Computed values

formula; symmetry; functional; result
Sr2MgAu4Zn3; P-4m2, tetragonal; DFT-r2SCAN; Fermi-level DOS including spin-orbit effects 0.40 per eV per atom
Ba2PdCuSn4; Amm2, orthorhombic; DFT-r2SCAN; "C11 102 GPa; C12 29.9 GPa; C13 45.2 GPa; C22 72.0 GPa; C23 39.8 GPa; C33 90.0 GPa"